Computed values

We ran r²SCAN+rVV10 on non-crystalline C₀.₄₆Si₀.₄₆H₀.₀₈ (mass density 2.660 g cm⁻³) (remark: a learned potential made the glass) and found that its harmonic specific heat at 100 K is 0.163 J g⁻¹ K⁻¹, its harmonic specific heat at 150 K is 0.338 J g⁻¹ K⁻¹, its harmonic specific heat at 200 K is 0.507 J g⁻¹ K⁻¹, its harmonic specific heat at 250 K is 0.653 J g⁻¹ K⁻¹, its harmonic specific heat at 300 K is 0.774 J g⁻¹ K⁻¹ and its harmonic specific heat at 400 K is 0.945 J g⁻¹ K⁻¹.
When non-crystalline As₄₀S₃₅Te₂₅ is calculated with r²SCAN+rVV10 (remark: a learned potential made the glass), the harmonic specific heat at 500 K is 0.333 J g⁻¹ K⁻¹ and the harmonic specific heat at 600 K is 0.335 J g⁻¹ K⁻¹.
We ran r²SCAN+rVV10 on non-crystalline C₀.₇₉H₀.₂₁ (mass density 2.171 g cm⁻³) (remark: a learned potential made the glass) and found that its harmonic specific heat at 100 K is 0.138 J g⁻¹ K⁻¹, its harmonic specific heat at 150 K is 0.289 J g⁻¹ K⁻¹, its harmonic specific heat at 200 K is 0.462 J g⁻¹ K⁻¹, its harmonic specific heat at 250 K is 0.645 J g⁻¹ K⁻¹, its harmonic specific heat at 300 K is 0.825 J g⁻¹ K⁻¹ and its harmonic specific heat at 400 K is 1.15 J g⁻¹ K⁻¹.
We ran r²SCAN+rVV10 on amorphous Hf41Zr32Al27 oxide (remark: a learned potential made the glass) and found that its harmonic specific heat at 500 K is 0.452 J g⁻¹ K⁻¹ and its harmonic specific heat at 600 K is 0.469 J g⁻¹ K⁻¹.
When non-crystalline Si₀.₉₂B₀.₀₈O₀.₆₂N₀.₈₉ is calculated with r²SCAN+rVV10 (remark: a learned potential made the glass), the harmonic specific heat at 500 K is 0.976 J g⁻¹ K⁻¹ and the harmonic specific heat at 600 K is 1.05 J g⁻¹ K⁻¹.
When a-Fe₀.₇Co₀.₁B₀.₂ is calculated with DFT (r2SCAN) (remark: a learned potential made the glass), the harmonic specific heat at 500 K is 0.499 J g⁻¹ K⁻¹ and the harmonic specific heat at 600 K is 0.508 J g⁻¹ K⁻¹.
We ran r²SCAN+rVV10 on non-crystalline Ti₀.₆₄Si₀.₃₆O₂ (remark: a learned potential made the glass) and found that its harmonic specific heat at 500 K is 0.864 J g⁻¹ K⁻¹ and its harmonic specific heat at 600 K is 0.907 J g⁻¹ K⁻¹.
We ran r²SCAN+rVV10 on amorphous Zr59Y35Ti6 oxide (remark: a learned potential made the glass) and found that its harmonic specific heat at 500 K is 0.543 J g⁻¹ K⁻¹ and its harmonic specific heat at 600 K is 0.559 J g⁻¹ K⁻¹.
When non-crystalline Al₂O₃-ZrO₂ (46 mol% Al₂O₃, balance ZrO₂) is calculated with r²SCAN+rVV10 (remark: a learned potential made the glass), the harmonic specific heat at 500 K is 0.739 J g⁻¹ K⁻¹ and the harmonic specific heat at 600 K is 0.773 J g⁻¹ K⁻¹.
We ran r²SCAN+rVV10 on amorphous Ta82Si18 oxide (remark: a learned potential made the glass) and found that its harmonic specific heat at 100 K is 0.136 J g⁻¹ K⁻¹, its harmonic specific heat at 150 K is 0.199 J g⁻¹ K⁻¹, its harmonic specific heat at 200 K is 0.248 J g⁻¹ K⁻¹, its harmonic specific heat at 250 K is 0.286 J g⁻¹ K⁻¹, its harmonic specific heat at 300 K is 0.315 J g⁻¹ K⁻¹ and its harmonic specific heat at 400 K is 0.356 J g⁻¹ K⁻¹.
We ran r²SCAN+rVV10 on amorphous As11Sb10Se79 (remark: a learned potential made the glass) and found that its harmonic specific heat at 100 K is 0.220 J g⁻¹ K⁻¹, its harmonic specific heat at 150 K is 0.257 J g⁻¹ K⁻¹, its harmonic specific heat at 200 K is 0.274 J g⁻¹ K⁻¹, its harmonic specific heat at 250 K is 0.283 J g⁻¹ K⁻¹, its harmonic specific heat at 300 K is 0.288 J g⁻¹ K⁻¹ and its harmonic specific heat at 400 K is 0.294 J g⁻¹ K⁻¹.
We ran r²SCAN+rVV10 on amorphous Si77Y18B5 oxide (remark: a learned potential made the glass) and found that its harmonic specific heat at 500 K is 0.841 J g⁻¹ K⁻¹ and its harmonic specific heat at 600 K is 0.893 J g⁻¹ K⁻¹.
We ran r²SCAN+rVV10 on non-crystalline Al₂O₃-ZrO₂-SiO₂ (36.9 mol% ZrO₂ and 9.2 mol% SiO₂, balance Al₂O₃) (remark: a learned potential made the glass) and found that its harmonic specific heat at 500 K is 0.809 J g⁻¹ K⁻¹ and its harmonic specific heat at 600 K is 0.848 J g⁻¹ K⁻¹.
We ran r²SCAN+rVV10 on non-crystalline Si₀.₇₃Al₀.₂₇O₁.₃₆N₀.₃₄ (remark: a learned potential made the glass) and found that its harmonic specific heat at 500 K is 0.978 J g⁻¹ K⁻¹ and its harmonic specific heat at 600 K is 1.04 J g⁻¹ K⁻¹.
We ran r²SCAN+rVV10 on non-crystalline Te₅₆Si₂₁Ag₁₅Se₈ (remark: a learned potential made the glass) and found that its harmonic specific heat at 100 K is 0.181 J g⁻¹ K⁻¹, its harmonic specific heat at 150 K is 0.208 J g⁻¹ K⁻¹, its harmonic specific heat at 200 K is 0.222 J g⁻¹ K⁻¹, its harmonic specific heat at 250 K is 0.231 J g⁻¹ K⁻¹, its harmonic specific heat at 300 K is 0.236 J g⁻¹ K⁻¹ and its harmonic specific heat at 400 K is 0.241 J g⁻¹ K⁻¹.
When a-Fe₆₂Si₂₀Zr₁₀B₈ is calculated with DFT (r2SCAN) (remark: a learned potential made the glass), the harmonic specific heat at 100 K is 0.235 J g⁻¹ K⁻¹, the harmonic specific heat at 150 K is 0.329 J g⁻¹ K⁻¹, the harmonic specific heat at 200 K is 0.384 J g⁻¹ K⁻¹, the harmonic specific heat at 250 K is 0.417 J g⁻¹ K⁻¹, the harmonic specific heat at 300 K is 0.438 J g⁻¹ K⁻¹ and the harmonic specific heat at 400 K is 0.462 J g⁻¹ K⁻¹.
When a-Fe₅₈Cr₃₂B₁₀ is calculated with DFT (r2SCAN) (remark: a learned potential made the glass), the harmonic specific heat at 500 K is 0.477 J g⁻¹ K⁻¹ and the harmonic specific heat at 600 K is 0.483 J g⁻¹ K⁻¹.
When amorphous Sn56In39Si5 oxide is calculated with r²SCAN+rVV10 (remark: a learned potential made the glass), the harmonic specific heat at 100 K is 0.160 J g⁻¹ K⁻¹, the harmonic specific heat at 150 K is 0.237 J g⁻¹ K⁻¹, the harmonic specific heat at 200 K is 0.296 J g⁻¹ K⁻¹, the harmonic specific heat at 250 K is 0.341 J g⁻¹ K⁻¹, the harmonic specific heat at 300 K is 0.374 J g⁻¹ K⁻¹ and the harmonic specific heat at 400 K is 0.417 J g⁻¹ K⁻¹.
We ran r²SCAN+rVV10 on non-crystalline Ge₄₄Se₃₂Sb₂₄ (remark: a learned potential made the glass) and found that its harmonic specific heat at 100 K is 0.206 J g⁻¹ K⁻¹, its harmonic specific heat at 150 K is 0.244 J g⁻¹ K⁻¹, its harmonic specific heat at 200 K is 0.261 J g⁻¹ K⁻¹, its harmonic specific heat at 250 K is 0.270 J g⁻¹ K⁻¹, its harmonic specific heat at 300 K is 0.276 J g⁻¹ K⁻¹ and its harmonic specific heat at 400 K is 0.281 J g⁻¹ K⁻¹.
We ran DFT (r2SCAN) on a-Fe₆₁Y₂₁Si₁₈ (remark: a learned potential made the glass) and found that its harmonic specific heat at 100 K is 0.245 J g⁻¹ K⁻¹, its harmonic specific heat at 150 K is 0.323 J g⁻¹ K⁻¹, its harmonic specific heat at 200 K is 0.363 J g⁻¹ K⁻¹, its harmonic specific heat at 250 K is 0.385 J g⁻¹ K⁻¹, its harmonic specific heat at 300 K is 0.399 J g⁻¹ K⁻¹ and its harmonic specific heat at 400 K is 0.413 J g⁻¹ K⁻¹.
We ran r²SCAN+rVV10 on non-crystalline Al₂O₃/La₂O₃-doped GeO₂ (5.4 mol% Al₂O₃ and 2.7 mol% La₂O₃) (remark: a learned potential made the glass) and found that its harmonic specific heat at 100 K is 0.218 J g⁻¹ K⁻¹, its harmonic specific heat at 150 K is 0.316 J g⁻¹ K⁻¹, its harmonic specific heat at 200 K is 0.392 J g⁻¹ K⁻¹, its harmonic specific heat at 250 K is 0.453 J g⁻¹ K⁻¹, its harmonic specific heat at 300 K is 0.501 J g⁻¹ K⁻¹ and its harmonic specific heat at 400 K is 0.569 J g⁻¹ K⁻¹.
When non-crystalline SnO₂-ZnO-ZrO₂-In₂O₃ (32.1 mol% ZnO, 8.3 mol% ZrO₂ and 3.6 mol% In₂O₃, balance SnO₂) is calculated with r²SCAN+rVV10 (remark: a learned potential made the glass), the harmonic specific heat at 100 K is 0.175 J g⁻¹ K⁻¹, the harmonic specific heat at 150 K is 0.258 J g⁻¹ K⁻¹, the harmonic specific heat at 200 K is 0.322 J g⁻¹ K⁻¹, the harmonic specific heat at 250 K is 0.370 J g⁻¹ K⁻¹, the harmonic specific heat at 300 K is 0.404 J g⁻¹ K⁻¹ and the harmonic specific heat at 400 K is 0.448 J g⁻¹ K⁻¹.
We ran r²SCAN+rVV10 on non-crystalline As₄₃Se₃₉Sb₁₈ (remark: a learned potential made the glass) and found that its harmonic specific heat at 500 K is 0.289 J g⁻¹ K⁻¹ and its harmonic specific heat at 600 K is 0.290 J g⁻¹ K⁻¹.
We ran r²SCAN+rVV10 on amorphous Si66Ca34 oxide (remark: a learned potential made the glass) and found that its harmonic specific heat at 100 K is 0.288 J g⁻¹ K⁻¹, its harmonic specific heat at 150 K is 0.440 J g⁻¹ K⁻¹, its harmonic specific heat at 200 K is 0.559 J g⁻¹ K⁻¹, its harmonic specific heat at 250 K is 0.655 J g⁻¹ K⁻¹, its harmonic specific heat at 300 K is 0.733 J g⁻¹ K⁻¹ and its harmonic specific heat at 400 K is 0.848 J g⁻¹ K⁻¹.
When a-Zr₅₀B₃₁Al₁₉ is calculated with DFT (r2SCAN) (remark: a learned potential made the glass), the harmonic specific heat at 500 K is 0.428 J g⁻¹ K⁻¹ and the harmonic specific heat at 600 K is 0.437 J g⁻¹ K⁻¹.
When non-crystalline Se₅₉As₂₈Ge₈S₅ is calculated with r²SCAN+rVV10 (remark: a learned potential made the glass), the harmonic specific heat at 500 K is 0.326 J g⁻¹ K⁻¹ and the harmonic specific heat at 600 K is 0.328 J g⁻¹ K⁻¹.
We ran r²SCAN+rVV10 on non-crystalline Al₀.₅₅La₀.₂₃Mg₀.₂₂O₁.₂₅N₀.₀₉ (remark: a learned potential made the glass) and found that its harmonic specific heat at 500 K is 0.689 J g⁻¹ K⁻¹ and its harmonic specific heat at 600 K is 0.718 J g⁻¹ K⁻¹.
When non-crystalline Te₆₂As₃₈ is calculated with r²SCAN+rVV10 (remark: a learned potential made the glass), the harmonic specific heat at 100 K is 0.184 J g⁻¹ K⁻¹, the harmonic specific heat at 150 K is 0.207 J g⁻¹ K⁻¹, the harmonic specific heat at 200 K is 0.217 J g⁻¹ K⁻¹, the harmonic specific heat at 250 K is 0.222 J g⁻¹ K⁻¹, the harmonic specific heat at 300 K is 0.225 J g⁻¹ K⁻¹ and the harmonic specific heat at 400 K is 0.228 J g⁻¹ K⁻¹.
We ran r²SCAN+rVV10 on amorphous Al51B49 oxide (remark: a learned potential made the glass) and found that its harmonic specific heat at 500 K is 1.11 J g⁻¹ K⁻¹ and its harmonic specific heat at 600 K is 1.19 J g⁻¹ K⁻¹.
We ran r²SCAN+rVV10 on non-crystalline Te₄₃As₃₂Si₂₅ (remark: a learned potential made the glass) and found that its harmonic specific heat at 100 K is 0.187 J g⁻¹ K⁻¹, its harmonic specific heat at 150 K is 0.226 J g⁻¹ K⁻¹, its harmonic specific heat at 200 K is 0.248 J g⁻¹ K⁻¹, its harmonic specific heat at 250 K is 0.261 J g⁻¹ K⁻¹, its harmonic specific heat at 300 K is 0.269 J g⁻¹ K⁻¹ and its harmonic specific heat at 400 K is 0.278 J g⁻¹ K⁻¹.
When amorphous As10Se60Te30 is calculated with r²SCAN+rVV10 (remark: a learned potential made the glass), the harmonic specific heat at 100 K is 0.206 J g⁻¹ K⁻¹, the harmonic specific heat at 150 K is 0.234 J g⁻¹ K⁻¹, the harmonic specific heat at 200 K is 0.248 J g⁻¹ K⁻¹, the harmonic specific heat at 250 K is 0.254 J g⁻¹ K⁻¹, the harmonic specific heat at 300 K is 0.258 J g⁻¹ K⁻¹ and the harmonic specific heat at 400 K is 0.262 J g⁻¹ K⁻¹.
When non-crystalline Ta₂O₅-HfO₂-ZrO₂ (34.2 mol% HfO₂ and 28.8 mol% ZrO₂, balance Ta₂O₅) is calculated with r²SCAN+rVV10 (remark: a learned potential made the glass), the harmonic specific heat at 500 K is 0.364 J g⁻¹ K⁻¹ and the harmonic specific heat at 600 K is 0.377 J g⁻¹ K⁻¹.